First-principles data

Crystal & Case & Theory & Remark & d(O–Cu) [Å] & Substrate–adsorbate bond distance d(O–C) [Å] & Substrate–adsorbate bond distance d(O–Al) [Å] \\
\hline
bare Cu$_{2}$O (111) substrate & surface O atom (bonded to Cu, and to C and Al of the adsorbate; 0.7 Å above the adsorbate-free surface's top heavy atom) beside reacted AlMe3 (split into CH3Al (on O), CH3 (on O) and CH3CuO (with CuO from the slab, with no bond to the surface)), coverage 0.81 per nm² & r²SCAN+rVV10 & another termination may be more stable; the surface is metastable, as it has a lower form; includes a rearrangement of the slab; other products may be lower & 1.96 & 1.43 & 1.80 \\